Simulation summary

r2SCAN run on MgCu2SiSe4 (Pmn21), Sb substituting for Si, 1 in 4 finished: substitutional energy = 1.74 eV
optPBE-vdW run on Ag2Te2S (P-1), Bi_Te (next to 3 Ag and 1 Te), site fraction 1/12 (remark: doubtful: it includes the strain energy of another functional's geometry) finished: substitutional energy = 0.26 eV
LDA run on 1T-platinum(IV) sulfide (P-3m1), Ga_Pt, site fraction 1/9 (remark: doubtful: it includes the strain energy of another functional's geometry) finished: substitutional energy = -0.25 eV
MACE-MPA-0 (machine-learned potential) run on Ga2S2Te (I4_1md), As_Ga, site fraction 1/12 finished: substitutional energy = 2.25 eV
HSE06 run on TlInBr3 (R3), Ga substituting for Tl (site 1 of 2), 1 in 6 finished: substitutional energy = 0.88 eV
PBEsol run on silicon monotelluride, Al_Si in a sheet, site fraction 1/18 (remark: doubtful) finished: substitutional energy = -0.32 eV
PBEsol run on orthorhombic ruthenium diboride, Mg_Ru, site fraction 1/8 finished: substitutional energy = 2.61 eV
PBEsol run on elpasolite-type K2LiFeF6 (Fm-3m), O_F, site fraction 1/24 finished: substitutional energy = 2.18 eV
r2SCAN run on B11 TiAu, Bi_Au, site fraction 1/16 finished: substitutional energy = 1.41 eV
PET-OMat-S (machine-learned potential) run on In3AsSSe2 (Pmn2_1), Sb_As, site fraction 1/4 finished: substitutional energy = 0.49 eV
HSE06 run on Cd5HgS2Te4 (P3m1), Bi substituting for Te (site 4 of 4), 1 in 12 (remark: doubtful: it includes the strain energy of another functional's geometry) finished: substitutional energy = 2.05 eV
PET-OMat-S (machine-learned potential) run on Pt2CuAl (P4/mmm), Cd_Al, site fraction 1/8 finished: substitutional energy = 1.89 eV